CaSnTe2 (R-3m) | HSE06 | computed lowest direct band-gap energy E_dir: 1.541 eV
Zr6AgGa (Pm-3) | PBEsol | bulk elastic modulus: 112 GPa
CdZnSi2SbP3 (P1) | HSE06 | lowest optical phonon frequency at Γ (imaginary shown as negative): 71.43 1/cm
hexagonal BaBr2 | HSE06 | computed band gap: 4.85 eV
InAl3As2Sb2 (R3m), on the lattice of InAl3P2Sb2 | PET-OMAD-S (machine-learned potential) | lowest optical phonon frequency at Γ (imaginary shown as negative): 30.80 1/cm
LuMgNO (P4/mmm) | PBEsol | electron effective mass: 0.17 m_0
Na2TaBiO6 (R3), -0.8% biaxial strain in the (10-10) plane | PBEsol | average volume per atom: 12.3 Å^3/atom
CaMg6Y (P4/mmm) | SCAN+rVV10 | density of states N(E) averaged over approximately E_F ± 0.2 eV: 0.682 states/eV per atom
AlB3As4 (R3m), at 16 GPa | r2SCAN | cell length a: 3.377 angstrom | c-axis length: 34.29 angstrom | density: 5.281 g/cm^3 | ⟨d_NN⟩: 2.045 angstrom | minimum distance from B to its nearest neighbors: 2.003 angstrom | longest center-to-vertex distance in the B coordination polyhedron: 2.055 angstrom
rocksalt MgSe (Fm-3m) | HSE06 | computed lowest direct band-gap energy E_dir: 3.526 eV; vs observed: MgSe (zinc blende, F-43m): band gap = 4.05 eV (300 K)
BeHgMnTe3 (Imm2) | r2SCAN (remark: not the ground state) | electron effective mass: 0.25 m_0
AuGaSe2O8 (C2/m) | r2SCAN | formation energy from the elements: -0.78 eV atom⁻¹